Calculated properties

Within DFT (r2SCAN), CaY4Si3O13 (P-6, No. 174) is found to have a formation energy of -3.57 eV/atom.

rucklidgeite (PbBi2Te4) was studied in r2SCAN+rVV10, where its interlayer sliding barrier equals 2.88 meV/Å² and its energy barrier for interlayer sliding at the more resistant gap if two exist equals 2.88 meV/Å².

YCuS2 (Pnma) was studied in DFT (r2SCAN), where its crystal density equals 4.34 g cm⁻³ and its E_coh equals 5.08 eV/atom.

CsLiS (P63/mmc) was studied in r2SCANh, where its total magnetic moment per atom equals 0.00 μB per atom.

Within r2SCANh, NaY2NbO6 (R3, No. 146) is found to have an average volume per atom of 13.3 Å³ per atom.

Li3NbO4 (P63/mmc, No. 194) was studied in DFT (r2SCAN), where its total magnetic moment per atom equals 0.00 μB per atom.

BaNi2(PO4)2 (R-3, No. 148) (transition: Néel) was studied in r2SCAN fit to orders, where its Curie-Weiss temperature from energy mapping equals -34 K, its spin-wave bandwidth (total-energy mapping method) equals 9 meV and its magnon speed from a fit to the energies of magnetic configurations equals 5.3 km/s.

Within r2SCAN+rVV10, TlAuTe2 (P4/mbm, No. 127) is found to have a crystal density of 8.64 g cm⁻³, an energy above the convex hull of competing phases of 7 meV atom⁻¹, an E_coh of 2.97 eV/atom and a density of states at the Fermi energy of 0.04 per eV per atom.

K2VO(O2)2F (Pnma, No. 62) was studied in DFT (r2SCAN), where its formation energy equals -1.93 eV/atom.

CaAgBi (P63mc, No. 186) was studied in DFT (r2SCAN), where its crystal density equals 7.43 g cm⁻³, its energy above the convex hull of competing phases equals -26 meV atom⁻¹ and its E_coh equals 3.06 eV/atom.

Within DFT (LDA), Ta7Ni7B2P5 (Amm2, No. 38) (compare: mixture) is found to have a volume V calculated within the local density approximation (LDA) of 11.85 Å³ per atom and a formation energy in the local density approximation of -0.807 eV/atom.

Within DFT-PBE, RhPt2 (Pnma, No. 62) is found to have a computed energy gap of 0.00 eV.

Ni7O8 (Fm-3m, No. 225) was studied in PBE+U, where its crystal density equals 5.96 g cm⁻³.

LiVFeSi (F-43m, No. 216) was studied in DFT-PBE, where its total magnetic moment per atom equals 0.00 μB per atom.

Within hybrid DFT (HSE06), Cu7B6S6 (R-3) is found to have a total magnetic moment per atom of 0.00 μB per atom.

Within r2SCAN+U, NiO (R3m, No. 160) is found to have a total magnetic moment per atom of 0.00 μB per atom.